Calculated properties

crystal	symmetry	case	theory	remark	result
InGa5N2As4	Pm, monoclinic	point defect Se_As (site 3 of 4), on 1 of 8 sublattice sites	r2SCAN	-	theoretical E_LUMO − E_HOMO 0.000 eV
PtCuAl4	C2/m, monoclinic	point defect V_Al⁰ (next to 1 Cu and 3 Pt), 36-atom supercell, referenced to the pure elements	LDA	doubtful: it includes the strain energy of another functional's geometry	defect formation enthalpy ΔH_f 2.51 eV
ScPdGa	Pnma, orthorhombic	-	PBEsol+DMFT	-	largest lasting magnetic moment of any d shell in the paramagnetic regime 0.000 μ_B; highest instantaneous on-site magnetic moment of the d electrons 0.772 μ_B; quasiparticle mass renormalization 1.006
TiAg2	P6/mmm	-	vdW-DF2	-	density of electronic states g(E) within roughly 0.4 eV on either side of the Fermi level 0.870 states/eV per atom
MgYAl4	Immm	(100) surface, 11.2 Å film	LDA	doubtful: it includes the strain energy of another functional's geometry	surface energy per unit area 1.23 J/m²
LaPdAuAg	R3m	neutral Au vacancy, 32-atom cell, from the pure elements	PBEsol	-	defect formation enthalpy ΔH_f 1.25 eV
(110) Ti3Te4 surface	C2/m, monoclinic	3.6 Å thick film	HSE06	-	IP 4.49 eV
AgCrTiS4	P2/m, monoclinic	-	r2SCAN	-	largest local spin magnetic moment μ_spin 2.865 μ_B